Calculated properties

Compound & Symmetry & System & Functional & Remark & Result & lab value \\
\hline
manganese chromium fluoride MnCrF$_{5}$ & C2/c & - & HSE & - & high-frequency dielectric constant 2.42; refractive index (RI) 1.56; birefringence 0.083; reflectance in the transparent region below the gap 0.047; electronic polarizability 6.94 Å³ per formula unit & - \\
ussingite (Na$_{2}$AlSi$_{3}$O$_{8}$(OH)) & - & T/K = 300 & r²SCAN & - & median mean free path of heat carriers 11 nm; median heat-carrier speed 3.0 km/s; median phonon lifetime (heat-carrying modes) 3.6 ps & - \\
barium lanthanum ruthenium oxide Ba$_{4}$LaRu$_{3}$O$_{12}$ & C2/m & - & r²SCAN & - & vib. free energy (50 K) 52 meV atom⁻¹; vib. free energy (100 K) 49 meV atom⁻¹; vib. free energy (200 K) 35 meV atom⁻¹; vib. free energy (298 K) 12 meV atom⁻¹; vib. free energy (600 K) -97 meV atom⁻¹; vib. free energy (1000 K) -298 meV atom⁻¹ & - \\
rocksalt lead telluride & Fm$\bar{3}$m & - & r²SCAN & - & ⟨ε$_{static}$⟩ 252.4; average polar optical phonon energy ħω_po 15 meV; mean phonon frequency 9 meV & static permittivity 400 (approximate) \\
TiW$_{3}$ intermetallic & Immm & - & r²SCAN & - & electron-phonon coupling strength 0.37; proportion of the total e-ph coupling strength λ carried by the three lowest-lying branches 33 %; superconducting T$_{c}$ 0.17 K; anisotropic superconducting transition temperature 0.26 K; superconducting transition temperature from the McMillan formula 0.21 K; Tc (Allen-Dynes) 0.21 K & - \\
potassium copper gallium fluoride KCuGaF$_{6}$ & P2$_{1}$/c & T/K = 300 & r²SCAN & - & a-axis lattice thermal conductivity 1.3 W/m-K; κ$_{L}$,b 1.0 W/m-K; κ$_{ph}$ ∥ c 1.0 W/m-K & - \\
BaAl2GeS6 & P1 & at 600 K & r²SCAN & - & phonon thermal conductivity (κ$_{ph}$) 0.61 W/m-K; isotopically pure lattice thermal conductivity 0.61 W/m-K; phonon thermal conductivity for a grain size of 100 nm 0.57 W/m-K; lattice thermal diffusivity α$_{L}$ 0.36 mm²/s; heat capacity at constant volume (C$_{v}$) 1.69 MJ/(m³ K); heat-capacity-weighted anharmonic linewidth-to-frequency ratio in percent 5.7 & - \\
barium yttrium tungsten oxide Ba$_{6}$Y$_{2}$W$_{3}$O$_{18}$ & R$\bar{3}$m & - & r²SCAN & - & high-frequency dielectric constant 4.35; ionic part of the relative permittivity 27.4; refractive index (RI) 2.08; birefringence 0.050; reflectance in the transparent region below the gap 0.124; electronic polarizability 54.2 Å³ per formula unit & - \\
BeSiAsP & Cc & at 600 K & r²SCAN & - & median mean free path of heat carriers 220 nm; median heat-carrier speed 3.8 km/s; median phonon lifetime (heat-carrying modes) 52 ps & - \\
ZnNiPt2O6 & Cmmm & - & r2SCAN+U & without LO-TO splitting & ω$_{max}$(Γ) 745 cm-1 & - \\
SiPN3 & P21 & electrons & r2SCAN with spin–orbit coupling & - & maximum S²σ/τ at 300 K 18 ×10¹⁰ W/(m K² s); maximum S²σ/τ at 600 K 60 ×10¹⁰ W/(m K² s); maximum S²σ/τ at 900 K 100 ×10¹⁰ W/(m K² s) & - \\
silver bismuth telluride Ag$_{3}$BiTe$_{3}$ & R$\bar{3}$ & - & r2SCAN+rVV10 & - & average on-site harmonic force constant for silver 43 N/m; average on-site harmonic force constant for bismuth 63 N/m; average on-site harmonic force constant for tellurium 77 N/m & - \\
BaWTeO$_{5}$F$_{2}$ & P2$_{1}$/c & - & HSE & - & high-frequency dielectric constant 3.45; refractive index (RI) 1.86; birefringence 0.246; reflectance in the transparent region below the gap 0.090; electronic polarizability 16.4 Å³ per formula unit & - \\
Y$_{3}$CuGeSe$_{7}$ & P6$_{3}$ & - & HSE06 with spin–orbit coupling & - & S$_{undoped}$(900 K) -440 uV/K & - \\
YSc2In3Se6 & C2/m & - & r2SCAN with spin–orbit coupling & The undoped crystal's own electrons and holes change the coefficient by 10 μV/K or more up to 10¹⁸ per cm³ at 600 K and up to 10¹⁹ at 900 K, and the second set's often at heavier doping and lower temperature too. Those values hang on the gap, and on giving electrons and holes the same relaxation time. r2SCAN usually makes a gap too narrow & undoped conductivity σ divided by scattering time τ at 300 K 0.00048 ×10¹⁸ per Ω m s; undoped conductivity σ divided by scattering time τ at 600 K 0.11 ×10¹⁸ per Ω m s; undoped conductivity σ divided by scattering time τ at 900 K 0.84 ×10¹⁸ per Ω m s & - \\
barium erbium iron oxide BaErFe$_{4}$O$_{7}$ & C2 & - & r2SCAN+U & has imaginary modes; without LO-TO splitting & ω$_{max}$(Γ) 646 cm-1 & - \\
cubic double perovskite strontium aluminum tantalate & - & free carriers (electrons) & HSE06 with spin–orbit coupling & - & Seebeck coefficient S at T = 300 K and doping concentration 1e+18 cm⁻³ -548 uV/K; Seebeck coefficient S at T = 300 K and doping concentration 1e+19 cm⁻³ -352 uV/K; Seebeck coefficient S at T = 300 K and doping concentration 1e+20 cm⁻³ -170 uV/K; Seebeck coefficient S at T = 300 K and doping concentration 1e+21 cm⁻³ -59 uV/K & - \\
scandium titanium oxide Sc$_{4}$Ti$_{3}$O$_{12}$ & P1 & - & r²SCAN & signs depend on the cell's orientation & ionic contribution to the electro-optic coefficient r$_{11}$ -6.60 pm/V; ionic contribution to the electro-optic coefficient r$_{31}$ -3.49 pm/V; ionic contribution to the electro-optic coefficient r$_{21}$ -3.06 pm/V; ionic contribution to the electro-optic coefficient r$_{62}$ -2.66 pm/V; ionic contribution to the electro-optic coefficient r$_{12}$ 2.44 pm/V; ionic contribution to the electro-optic coefficient r$_{33}$ 2.20 pm/V & - \\
yttrium copper germanide YCu$_{2}$Ge$_{2}$ & I4/mmm & Cu 2p XPS peak, reference: copper, in space group 225 & r²SCAN & - & binding energy relative to the Fermi level 933.45 eV; core-level shift 0.75 eV; initial-state core-level shift 0.73 eV; screening correction to the initial-state core-level shift 0.02 eV & - \\
SrCu(SeO$_{3}$)$_{2}$ & C2/c & T/K = 600 & r²SCAN & - & 50% thermal conductivity accumulation frequency 51 cm-1; 90% thermal conductivity accumulation frequency 204 cm-1 & - \\
MgGa2TeSe3 & P1 & at 300 K & r2SCAN+rVV10 & - & phonon thermal conductivity (κ$_{ph}$) 6.1 W/m-K; isotopically pure lattice thermal conductivity 6.2 W/m-K; phonon thermal conductivity for a grain size of 100 nm 3.2 W/m-K; lattice thermal diffusivity α$_{L}$ 4.2 mm²/s; heat capacity at constant volume (C$_{v}$) 1.45 MJ/(m³ K); heat-capacity-weighted anharmonic linewidth-to-frequency ratio in percent 0.86 & - \\
CrPSeS$_{3}$ & C2/m & - & r2SCAN+rVV10 and HSE06 & - & frequency ω of the strongest infrared-active mode 465 cm-1; IR intensity of the most intense mode 691 km/mol; total IR intensity 1839 km/mol; wavenumber of the highest-lying longitudinal polar phonon 604 cm-1 & - \\
AgBiOF$_{2}$ & Cmcm & T/K = 300 & r²SCAN & - & 50% thermal conductivity accumulation frequency 43 cm-1; 90% thermal conductivity accumulation frequency 203 cm-1 & - \\
AgCuCdSnSe$_{4}$ & I$\bar{4}$ & free carriers (electrons) & HSE06 with spin–orbit coupling & - & Seebeck coefficient S at T = 300 K and doping concentration 1e+18 cm⁻³ -188 uV/K; Seebeck coefficient S at T = 300 K and doping concentration 1e+19 cm⁻³ -62 uV/K & - \\